Simulation summary

crystal; symmetry; case; functional; remark; result
Sc5Co4Cu; P4/mmm; (110) surface, 8.7 Å film; optB88-vdW; -; computed bandgap energy 0.00 eV
Mg2LaNi9; R-3m; -; GGA-PBEsol; -; "D(E) averaged from about 0.4 eV below to about 0.4 eV above EF 1.111 states/eV per atom; spin polarization around the Fermi energy -9.12 %; largest local spin magnetic moment μ_spin 0.123 Bohr magnetons"
Na₃Fe₃Se₆HO₂₃; P1; -; PBE0; -; "computed largest energy gap near the Fermi level 1.901 eV; computed electronic gap between occupied and empty levels 1.037 eV; largest local spin magnetic moment μ_spin 4.175 Bohr magnetons"
Fe4Pd4Ni; I4/mmm; -; HSE; -; largest local spin magnetic moment μ_spin 3.334 Bohr magnetons
W₃Mo₂; R3̄m; (0001) slab, film 4.5 angstroms in thickness; MS-PBEl; -; work function 3.87 eV
Nb₂Au; -; (100) film, approximately 8 Å thick, with Ta on the outermost Nb sites; TM; -; D(E) averaged from about 0.2 eV below to about 0.2 eV above EF 0.802 states/eV per atom
TaTeSe3; Ama2; -; r²SCAN; -; volume per atom 24.8 A^3/atom
La₅Au; P4/mmm; (110) slab, film 7.9 angstroms in thickness; SevenNet-0 (machine-learned potential); -; surface energy γ 0.46 J m-2
KLaTi2O6; C2/m; F substituting for O (4-fold site), 1 in 18; TM; -; "net magnetic moment of the simulation cell (spin only) 1.001 Bohr magnetons; largest local spin magnetic moment μ_spin 0.527 Bohr magnetons"
CuPN₂; I4̄2d; Au substitutional on P, on 1 of 8 sublattice sites; HSE; doubtful: it includes the strain energy of another functional's geometry; ΔE_sub 9.02 eV
Pt2CuAl; P4/mmm; -; SCAN; -; D(E) averaged from about 0.4 eV below to about 0.4 eV above EF 0.205 states/eV per atom
LaPdZn; Pnma; -; PET-MAD-S 1.6 (machine-learned potential); -; bulk modulus B 70 GPa
Cu₂VSe₂S₂; Cmm2; -; LDA; doubtful: it includes the strain energy of another functional's geometry; E_f -0.46 eV per atom
K₄BeAs₂; R3̄m; neutral K vacancy (4-fold site), periodic cell with 49 atoms; GGA-PBEsol; -; "net magnetic moment of the simulation cell (spin only) 0.998 Bohr magnetons; largest local spin magnetic moment μ_spin 0.030 Bohr magnetons"
LaRu₂NiGa₄; R3̄m; -; SevenNet-l3i5 (machine-learned potential); -; "elastic tensor component C44 38.03 GPa; isotropic Poisson ratio (VRH) 0.370; longitudinal sound velocity vl (polycrystalline) 4.526 km s⁻¹; S-wave velocity of the polycrystalline material 2.057 km s⁻¹; θD from elastic constants 268.6 K"
Sc4AgZn2In; R-3m; Sn substituting for Zn, 1 in 8; r²SCAN; -; "lattice parameter a 4.846 angstrom; cell length c 23.78 angstrom; doped-site bond distance d_avg, averaged over the 14 nearest neighbours 3.216 angstrom; per-atom volume change ΔV/V0 1.216 %"